Q: What does DFT-r2SCAN give for orthorhombic Co-Ni compound Co7Ni in Pmm2?
A: The calculated band gap is 0.00 eV.